compound & system & functional & remark & result \\
\hline
otherwise clean Si(001)-2×1 & band of the Si-Cl stretch of Cl bonded to Si (mixed with the motion of the slab's own bonds; one mode per cell) at the reacting site before the step Cl* + H* → HCl(g) (at neighbouring atoms of two dimers in one row (Si-Cl and Ge-H)), 2.4 nm² cell & r2SCAN+rVV10 & - & d$_{avg}$ of the bonds involved in the stretching mode 2.076 angstrom; Cartesian interatomic force constant along the bond 13.5 eV/Å² \\
low-cristobalite SiO$_{2}$(101) (single-silanol coverage: 4.9 nm⁻²) & band of the Si-O stretch of OH bonded to Hf and Si (mixed with the motion of the slab's own bonds; one mode per cell) at the reacting site before the step O-HfCl3* + H2S → O-HfCl2(SH)* + HCl (earlier: HfCl4 binds at O-H and loses Cl as HCl), cell covering 1.6 square nanometres & r2SCAN+rVV10 & - & d$_{avg}$ of the bonds involved in the stretching mode 1.675 angstrom; Cartesian interatomic force constant along the bond 18.7 eV/Å² \\
Si$_{0.25}$Ge$_{0.75}$(001)-(2×1) with all other surface sites capped by H & band of the Si-Si stretch of SiH3 bonded to Si (mixed with the motion of the slab's own bonds; 2 modes per cell) at the reacting site after the step Si2H6(g) → SiH3* + SiH3* (at the two atoms of one dimer (bare Si and bare Si)), cell covering 2.5 square nanometres & PBEsol & the product may have lower forms & d$_{avg}$ of the bonds involved in the stretching mode 2.337 angstrom \\
β-Si3N4(0001) with 6.0 NH2 and 6.0 NH per nm² & band of the symmetric C-H stretch of CH3 bonded to Si (3 modes per cell) at the reacting site after the step N-H* + SiMe3Cl → N-SiMe3* + HCl, 1.5 nm² cell & rev-vdW-DF2 & the product may have lower forms & d$_{avg}$ of the bonds involved in the stretching mode 1.104 angstrom \\
AlN(10$\bar{1}$0) passivated with one NH$_{2}$ group on every outermost Al and one H atom on every outermost N & band of the N-H stretch of weakly hydrogen-bonded NH bonded to three Al (6 modes per cell), cell covering 0.9 square nanometres & rev-vdW-DF2 & - & d$_{avg}$ of the bonds involved in the stretching mode 1.040 angstrom \\
hydroxylated monoclinic ZrO$_{2}$($\bar{1}$11) slab carrying 2.3 terminal OH groups, 2.3 bridging OH groups and 2.3 H$_{2}$O molecules per square nanometer & band of the O-H stretch of OH bonded to Zr (3 modes per cell), cell covering 1.3 square nanometres & rev-vdW-DF2 & - & d$_{avg}$ of the bonds involved in the stretching mode 0.973 angstrom \\
otherwise H-covered Ge(001)-2×1 & band of the Ge-Si stretch of SiH3 bonded to Ge (2 modes per cell) at the reacting site after the step Si2H6(g) → SiH3* + SiH3* (at the two atoms of one dimer (bare Ge and bare Ge)), 2.6 nm² cell & r2SCAN+rVV10 & the product may have lower forms & d$_{avg}$ of the bonds involved in the stretching mode 2.380 angstrom; Cartesian interatomic force constant along the bond 8.5 eV/Å² \\
hydroxylated (0001) surface of α-Al$_{2}$O$_{3}$ at a bridging OH coverage of 15.3 nm⁻² & band of the O-H stretch of hydrogen-bonded OH bonded to two Al (one mode per cell) at the reacting site before the step O-H* + O-HfCl3* → (O)2HfCl2* + HCl (earlier: HfCl4 binds at O-H and loses Cl as HCl), cell covering 1.4 square nanometres & PBEsol & - & d$_{avg}$ of the bonds involved in the stretching mode 0.988 angstrom \\
Si0.5Ge0.5(100)-(2×1), with one H on each dimer atom & band of the Ge-H stretch of GeH bonded to three Si (one mode per cell) at the reacting site after the step Si-H* + MoO2Cl2 → Si-MoO2Cl* + HCl, 1.2 nm² cell & rev-vdW-DF2 & one random arrangement of the alloy; the product may have lower forms & d$_{avg}$ of the bonds involved in the stretching mode 1.549 angstrom \\
hydroxylated w-ZnO(0001) with a bridging OH density of 5.6 nm⁻² & band of the O-H stretch of OH bonded to three Zn (one mode per cell) at the reacting site after the step O-H* + MoO2Cl2 → O-MoO2Cl* + HCl, cell covering 1.1 square nanometres & PBEsol & the slab has an unscreened polarization field; the product may have lower forms & d$_{avg}$ of the bonds involved in the stretching mode 0.974 angstrom \\
W(110), with half a layer of O in threefold hollows (2×1) & band of the symmetric W-O stretch of O bonded to three W (8 modes per cell), cell covering 1.1 square nanometres & r2SCAN+rVV10 & - & d$_{avg}$ of the bonds involved in the stretching mode 2.055 angstrom; Cartesian interatomic force constant along the bond 8.2 eV/Å² \\